{"compound": "gaseous Ir(hfac)(C2H4)⁻", "system": "doublet, anion of: (ethylene)(hexafluoroacetylacetonato)iridium", "method": "ωB97X-D3(BJ)", "∠O–Ir–O [°]": 87}